[HSE06 on r2SCAN geometries] amorphous In-Ga-Zn oxide (In:Ga:Zn = 4:1:1), In atom (bonded to 7 O at 2.09 to 2.50 Å), defect-free, quenched sample 6 (remark: such values missed their lab check, which had only other elements; a learned potential made the glass): quadrupole coupling C_Q of ¹¹⁵In = -246 MHz
[DFT-r2SCAN] amorphous In-Ga-Zn-O (In:Ga:Zn = 10:1:1), In atom (bonded to 6 O; 3.72 Å from the defect) at an O vacancy holding two H (charge +2; as one H on metal and a hydroxyl; the missing O was bonded to 2 Ga and 1 Zn; nearest metals Ga at 1.8 Å, Zn at 1.9 Å, Ga at 2.8 Å, Ga at 3.2 Å and In at 3.5 Å) (remark: such values missed their lab check, which had only other elements; a learned potential made the glass): quadrupole coupling C_Q of ¹¹⁵In = 182 MHz, field-gradient asymmetry η = 0.45
[LAK on r2SCAN geometries] amorphous In-Ga-Zn-O (In:Ga:Zn = 3:2:1), In atom (bonded to 5 O; to 6 O without the defect; 2.58 Å from the defect) at an O vacancy with two H 2.1 and 4.1 Å away (charge +2; as one H on metal and a hydroxyl; the missing O was bonded to 1 In and 2 Ga; the metals nearest to the vacant site are Ga at 2.4 Å, In at 2.5 Å, Ga at 2.6 Å, In at 3.2 Å and In at 3.3 Å) (remark: such values missed their lab check, which had only other elements; a learned potential made the glass): quadrupole coupling C_Q of ¹¹⁵In = -150 MHz
[HSE06 on r2SCAN geometries] In2O3 with an amorphous structure, In atom (bonded to 6 O at 2.10 to 2.37 Å), quenched structure 5, no defects (remark: such values missed their lab check, which had only other elements; a learned potential made the glass; the sign means little, as η is near 1): quadrupole coupling C_Q of ¹¹⁵In = 201 MHz
[DFT-r2SCAN] amorphous In-Ga-Zn-O (In:Ga:Zn = 2:3:1), In atom (neighbours O at 2.18, 2.21, 2.23, 2.29 and 2.43 Å; H at 1.72 Å; nearest metal Ga at 3.04 Å; 1.72 Å from the defect) at interstitial H (charge -1; as H on metal; nearest metals In at 1.7 Å, In at 3.0 Å, Ga at 3.1 Å, Ga at 3.3 Å and Ga at 3.6 Å) (remark: such values missed their lab check, which had only other elements; a learned potential made the glass; usually not the lowest form at this charge): quadrupole coupling C_Q of ¹¹⁵In = -409 MHz, field-gradient asymmetry η = 0.18
[HSE06 on r2SCAN geometries] amorphous indium gallium oxide with an atomic In:Ga ratio of 3:1, In atom (neighbours O at 2.11, 2.14, 2.15, 2.20, 2.24 and 2.30 Å; nearest metal Ga at 2.96 Å; 3.69 Å from the defect) at interstitial H (charge +1; as a hydroxyl; nearest metals In at 2.7 Å, In at 2.7 Å, In at 2.8 Å, In at 2.9 Å and In at 3.0 Å) (remark: such values missed their lab check, which had only other elements; a learned potential made the glass; includes a lasting rearrangement of the glass): quadrupole coupling C_Q of ¹¹⁵In = 186 MHz, field-gradient asymmetry η = 0.22
[HSE06 on r2SCAN geometries] amorphous In-Ga-Zn-O (In:Ga:Zn = 1:4:1), In atom (bonded to 4 O; to 5 O without the defect; 3.67 Å from the defect) at an O vacancy holding one H (charge -1; as H on metal; the missing O was bonded to 1 In and 2 Ga; nearest metals In at 1.8 Å, Ga at 1.8 Å, Ga at 2.4 Å, Ga at 3.2 Å and Ga at 3.3 Å) (remark: such values missed their lab check, which had only other elements; a learned potential made the glass; metals trap two of the electrons, and in HSE06 such forms are almost never as stable as charge +1): quadrupole coupling C_Q of ¹¹⁵In = 393 MHz
[DFT-r2SCAN] amorphous In-Ga-Zn oxide (In:Ga:Zn = 5:1:6), In atom (bonded to 6 O; 3.63 Å from the defect) at an O vacancy holding two H (charge 0; as two H on metals; the missing O was bonded to 1 In and 2 Zn; nearest metals Zn at 1.9 Å, In at 2.1 Å, Zn at 2.1 Å, Zn at 2.8 Å and Zn at 3.0 Å) (remark: such values missed their lab check, which had only other elements; a learned potential made the glass; includes a lasting rearrangement of the glass): quadrupole coupling C_Q of ¹¹⁵In = -101 MHz, field-gradient asymmetry η = 0.63
[HSE06 on r2SCAN geometries] amorphous indium zinc oxide with an atomic In:Zn ratio of 5:1, In atom (bonded to 5 O; 3.82 Å from the defect) at an O vacancy (charge +2; the missing O was bonded to 1 In and 2 Zn; nearest metals Zn at 2.0 Å, Zn at 2.1 Å, In at 2.3 Å, Zn at 3.2 Å and In at 3.6 Å) (remark: such values missed their lab check, which had only other elements; a learned potential made the glass): quadrupole coupling C_Q of ¹¹⁵In = -185 MHz
[LAK on r2SCAN geometries] amorphous InGaZnO4 of low density (5.24 g/cm³), In atom (bonded to 5 O; 3.96 Å from the defect) at an O vacancy holding two H (charge 0; as two H on metals; the missing O was bonded to 1 In, 1 Ga and 1 Zn; nearest metals Ga at 1.7 Å, Zn at 2.0 Å, In at 2.6 Å, Zn at 3.0 Å and In at 3.6 Å) (remark: such values missed their lab check, which had only other elements; a learned potential made the glass; includes a lasting rearrangement of the glass): quadrupole coupling C_Q of ¹¹⁵In = 246 MHz
[HSE06 on r2SCAN geometries] amorphous indium zinc oxide with an atomic In:Zn ratio of 1:3, In atom (bonded to 5 O and 1 H; to 5 O without the defect; 1.95 Å from the defect) at interstitial H (charge -1; as H on metal; nearest metals Zn at 1.6 Å, In at 1.9 Å, Zn at 2.4 Å, Zn at 3.1 Å and Zn at 3.4 Å) (remark: such values missed their lab check, which had only other elements; a learned potential made the glass; usually not the lowest form at this charge): quadrupole coupling C_Q of ¹¹⁵In = -124 MHz
[LAK on r2SCAN geometries] amorphous In-Ga-Zn oxide (In:Ga:Zn = 2:1:3), In atom (bonded to 6 O; 2.69 Å from the defect) at interstitial H (charge +1; as a hydroxyl; nearest metals Zn at 2.5 Å, Zn at 2.5 Å, Zn at 2.6 Å, In at 2.7 Å and In at 3.2 Å) (remark: such values missed their lab check, which had only other elements; a learned potential made the glass; includes a lasting rearrangement of the glass): quadrupole coupling C_Q of ¹¹⁵In = 291 MHz
[DFT-r2SCAN] amorphous In-Ga-Zn-O (In:Ga:Zn = 3:1:2), In atom (bonded to 6 O; 3.63 Å from the defect) at an O vacancy with one H 3.6 Å away (charge -1; as H on metal; the missing O was bonded to 3 In and 1 Ga; the metals nearest to the vacant site are Zn at 1.5 Å, Ga at 1.6 Å, In at 2.5 Å, Zn at 2.8 Å and Zn at 3.5 Å) (remark: such values missed their lab check, which had only other elements; a learned potential made the glass; it may ionize in a larger cell; metals trap two of the electrons, and in HSE06 such forms are almost never as stable as charge +1): quadrupole coupling C_Q of ¹¹⁵In = -174 MHz, field-gradient asymmetry η = 0.20
[HSE06 on r2SCAN geometries] amorphous In-Ga-Zn oxide (In:Ga:Zn = 3:1:1), In atom (bonded to 6 O; 3.62 Å from the defect) at an O vacancy with one H 2.8 Å away (charge -1; as H on metal; the missing O was bonded to 3 In and 1 Ga; the metals nearest to the vacant site are Ga at 1.4 Å, In at 2.0 Å, In at 2.5 Å, In at 3.6 Å and Ga at 3.9 Å) (remark: such values missed their lab check, which had only other elements; a learned potential made the glass; metals trap two of the electrons, and in HSE06 such forms are almost never as stable as charge +1): quadrupole coupling C_Q of ¹¹⁵In = -118 MHz
[LAK on r2SCAN geometries] amorphous indium gallium oxide with an atomic In:Ga ratio of 2:1, In atom (bonded to 6 O; 3.87 Å from the defect) at an O vacancy holding one H (charge +1; as H on metal; the missing O was bonded to 1 In and 2 Ga; nearest metals Ga at 1.9 Å, Ga at 2.5 Å, In at 2.6 Å, In at 2.9 Å and Ga at 3.6 Å) (remark: such values missed their lab check, which had only other elements; a learned potential made the glass): quadrupole coupling C_Q of ¹¹⁵In = 144 MHz
[LAK on r2SCAN geometries] amorphous indium zinc oxide with an atomic In:Zn ratio of 1:5, In atom (bonded to 4 O; to 5 O without the defect; 2.57 Å from the defect) at an O vacancy (charge 0; the missing O was bonded to 1 In and 3 Zn; nearest metals Zn at 1.7 Å, Zn at 1.9 Å, Zn at 2.0 Å, In at 2.6 Å and Zn at 3.1 Å) (remark: such values missed their lab check, which had only other elements; a learned potential made the glass; it may ionize in a larger cell): quadrupole coupling C_Q of ¹¹⁵In = 316 MHz
[HSE06 on r2SCAN geometries] amorphous In-Ga-Zn-O (In:Ga:Zn = 1:1:2), In atom (bonded to 6 O; 3.78 Å from the defect) at an O vacancy holding one H (charge -1; as H on metal; the missing O was bonded to 1 In, 1 Ga and 2 Zn; nearest metals In at 2.0 Å, Zn at 2.0 Å, Zn at 2.1 Å, Ga at 2.2 Å and Zn at 3.4 Å) (remark: such values missed their lab check, which had only other elements; a learned potential made the glass; metals trap two of the electrons, and in HSE06 such forms are almost never as stable as charge +1): quadrupole coupling C_Q of ¹¹⁵In = -173 MHz
[HSE06 on r2SCAN geometries] amorphous indium gallium oxide with an atomic In:Ga ratio of 1:1, In atom (bonded to 5 O; 2.88 Å from the defect) at interstitial H (charge -1; as H on metal; nearest metals Ga at 1.5 Å, Ga at 2.6 Å, Ga at 2.9 Å, In at 2.9 Å and Ga at 3.0 Å) (remark: such values missed their lab check, which had only other elements; a learned potential made the glass; usually not the lowest form at this charge; includes a lasting rearrangement of the glass): quadrupole coupling C_Q of ¹¹⁵In = 261 MHz
[DFT-r2SCAN] amorphous indium zinc oxide with an atomic In:Zn ratio of 2:1, In atom (bonded to 5 O at 2.10 to 2.17 Å), quenched structure 5, no defects (remark: such values missed their lab check, which had only other elements; a learned potential made the glass; the sign means little, as η is near 1): quadrupole coupling C_Q of ¹¹⁵In = 211 MHz, field-gradient asymmetry η = 0.93
[LAK on r2SCAN geometries] amorphous In-Ga-Zn-O (In:Ga:Zn = 1:2:1), In atom (bonded to 5 O; 3.78 Å from the defect) at interstitial H (charge +1; as a hydroxyl; nearest metals Zn at 2.4 Å, Ga at 2.5 Å, In at 2.7 Å, Zn at 2.8 Å and Zn at 2.9 Å) (remark: such values missed their lab check, which had only other elements; a learned potential made the glass): quadrupole coupling C_Q of ¹¹⁵In = 294 MHz
[HSE06 on r2SCAN geometries] amorphous In-Ga-Zn oxide (In:Ga:Zn = 4:2:3), In atom (bonded to 5 O; 2.71 Å from the defect) at interstitial H (charge +1; as a hydroxyl; nearest metals In at 2.6 Å, In at 2.7 Å, In at 2.8 Å, In at 2.9 Å and Ga at 3.1 Å) (remark: such values missed their lab check, which had only other elements; a learned potential made the glass): quadrupole coupling C_Q of ¹¹⁵In = 224 MHz
[LAK on r2SCAN geometries] amorphous indium gallium oxide with an atomic In:Ga ratio of 1:2, In atom (bonded to 6 O; 3.26 Å from the defect) at interstitial H (charge +1; as a hydroxyl; nearest metals Ga at 2.4 Å, Ga at 2.5 Å, In at 2.6 Å, Ga at 2.9 Å and In at 3.3 Å) (remark: such values missed their lab check, which had only other elements; a learned potential made the glass; includes a lasting rearrangement of the glass): quadrupole coupling C_Q of ¹¹⁵In = 157 MHz
[HSE06 on r2SCAN geometries] amorphous In-Ga-Zn-O (In:Ga:Zn = 2:1:2), In atom (bonded to 5 O; to 6 O without the defect; 2.12 Å from the defect) at an O vacancy with one H 2.1 Å away (charge -1; as H on metal; the missing O was bonded to 3 In and 1 Zn; the metals nearest to the vacant site are Zn at 1.7 Å, In at 1.7 Å, In at 2.1 Å, In at 2.6 Å and Zn at 3.6 Å) (remark: such values missed their lab check, which had only other elements; a learned potential made the glass; it may ionize in a larger cell; metals trap two of the electrons, and in HSE06 such forms are almost never as stable as charge +1): quadrupole coupling C_Q of ¹¹⁵In = 206 MHz
[LAK on r2SCAN geometries] amorphous In-Ga-Zn oxide (In:Ga:Zn = 5:1:3), In atom (neighbours O at 2.04, 2.20, 2.21, 2.35 and 2.43 Å; H at 1.89 Å; nearest metal Zn at 3.18 Å; 1.89 Å from the defect) at an O vacancy with one H 3.7 Å away (charge +1; as H on metal; the missing O was bonded to 3 In and 1 Zn; the metals nearest to the vacant site are Zn at 1.6 Å, In at 2.1 Å, In at 2.6 Å, Zn at 3.0 Å and In at 3.0 Å) (remark: such values missed their lab check, which had only other elements; a learned potential made the glass): quadrupole coupling C_Q of ¹¹⁵In = -281 MHz, field-gradient asymmetry η = 0.68